Calculated properties

We ran HSE06+D3 on tetragonal Cu2MgGeSe4 (No. 121) and found that its ΔEf is -0.58 eV atom⁻¹.

We ran r2SCAN on the rock-salt lanthanum monoxide(311) surface (No. 225) and found that its surface formation energy is 1.04 J m-2.